{"compound": "non-crystalline HfO2 with 6.7 surface OH groups per square nanometer", "system": "reaction Hf(NMe2)4 → HfC8H24N4(H)* (in which the surface's O-H bond parts, with what it took from the surface in brackets; Hf(NMe2)4 = tetrakis(dimethylamido)hafnium) at a full inhibitor layer of benzenethiol (bound by PhSH + OH* → C6H5S* + H2O; 4.2 per nm²), 1.19 nm² supercell", "method": "rev-vdW-DF2//r²SCAN+rVV10", "remark": "not checked against measurements; an unconfirmed saddle; one patch of a glass that a learned potential made; other bonds change too", "E_TS relative to the separated reactants [eV]": 1.86, "E_a from the adsorbed state [eV]": 2.55, "ΔE‡ shift of the TS level by the inhibitor (inhibited − uninhibited, best site on each) [eV]": 3.73}
{"compound": "gas-phase dissociation HfF3(NMe2)⁺ → HfF3⁺ + NMe2", "method": "ωB97M-V//ωB97X-D3(BJ)", "remark": "not checked against measurements; a structure keeps a stray imaginary mode", "ΔE_diss(0 K) [eV]": 3.59}